Within r2SCAN+SOC, Cd substituting for Pt (site 2 of 2) in D024 TiPt3 (P63/mmc) (2.78% Cd) is found to have a density of states within about 0.4 eV of the Fermi level of 0.539 states/eV per atom.
A (100)-oriented surface of Mg₄RhNi (I422, No. 97) (9.3 Å thick) was studied in TM (remark: doubtful), where its density of states within about 0.2 eV of the Fermi level equals 0.480 states/eV per atom.
Within r2SCAN+rVV10, MoNiAs (P6̄2m, No. 189) is found to have a calculated band gap of 0.0 eV.
Within HSE, a (110)-oriented surface of CsCl-type SmRh (4.8 Å thick) is found to have a net magnetic moment of 2.7 μB/atom.